First-principles data

Formula & System & Functional & Remark & Result \\
\hline
gaseous Hf(OtBu)4⁻ & doublet, anion of: tetrakis(tert-butoxo)hafnium & ωB97X-D3(BJ) & the ion is at best metastable & Hf partial atomic charge (Hirshfeld) 0.56 e; Hirshfeld charge on each tert-butoxo ligand -0.39 e; Hirshfeld spin on Hf 0.84; Hirshfeld spin population on each tert-butoxo ligand 0.04 \\
additional C atom in a-Ru50Ta50 & in one cell, at the highest saddle of the easiest endless path, with nearby atoms Ta 2.07, Ta 2.12, Ta 2.17, Ta 2.19, Ru 2.20 Å away, without zero-point energy & r2SCAN & not checked against measurements; for H in metallic glasses such barriers are mostly above the measured ones; a learned potential made the glass & activation energy of permeation (per atom, from diamond) 0.83 eV; activation energy of the diffusion coefficient 1.61 eV \\